BEEF-vdW predicts that the (1 1 0) surface of Mg-Pd-Sn compound Mg5Pd4Sn (space group #123) (4.4 Å film) has a calculated band gap E_g of 0.00 eV.

r2SCAN predicts that AlB2-type MgB2 (10-11) (6.3 Å film) has a calculated band gap E_g of 0.00 eV. As measured, bulk MgB2 (P6/mmm) has a band gap of 0 eV (a metal, no gap).

AM05 gives the (0 1 0) surface of Y-Co-Sn compound Y3Co2Sn3 (space group #12) (8.6 Å film) a calculated band gap E_g of 0.00 eV.

HSE06 predicts that WSnS4 (tungsten tin sulfide) (space group #59) has a calculated band gap E_g of 0.00 eV.

DD-RSH-CAM predicts that BaSb2B2O7 (space group R32) has a calculated band gap E_g of 4.46 eV.

rVV10 gives In2TeSe (space group #8) (remark: doubtful: it relaxed to a cell whose proportions differ from the given one's by over 8%) a calculated band gap E_g of 0.36 eV.

HISS+SOC predicts that Ga4AlP3As2 (11-20) (space group #160) (7.8 Å film) has a calculated band gap E_g of 2.07 eV.

HSE06 predicts that the (1 0 0) surface of YGe (yttrium germanide) (space group #62) (15.8 Å film) has a calculated band gap E_g of 0.00 eV. Experiment gives bulk YGe (Cmcm) a band gap of 0 eV (metallic, no gap).

v2-sregTM predicts that the (11-20) surface of Sc2TeS (space group P63/mmc) (9.5 Å film) has a calculated band gap E_g of 0.00 eV.

SG4 predicts that the (1 0 0) surface of Ir-Cu-Zn compound Ir3CuZn4 (space group #139) (4.2 Å film) has a calculated band gap E_g of 0.00 eV.

GW (G0W0@PBEsol) predicts that the (10-10) surface of Ba2MgF6 (barium magnesium fluoride) (space group #164) (9.9 Å film) (remark: doubtful) has a calculated band gap E_g of 8.29 eV.

v2-sregTM predicts that the Mg-Ag-Al compound MgAg4Al2 (space group #166) has a calculated band gap E_g of 0.00 eV.

HSE06 gives BaScAgS2Se (1 1 0) (space group #63) (7.7 Å film) a calculated band gap E_g of 2.87 eV.

TASK gives ZrSnSiGeO8 (space group I-4m2) a calculated band gap E_g of 4.69 eV.

HSE06@PBE gives the (110) surface of Rb2SiF6 (space group Fm-3m) (8.9 Å film) a calculated band gap E_g of 8.63 eV.

HSE06 predicts that the (1 1 0) surface of Ca-Mg-La compound CaMgLa2 (space group #123) (14.1 Å film) has a calculated band gap E_g of 0.00 eV.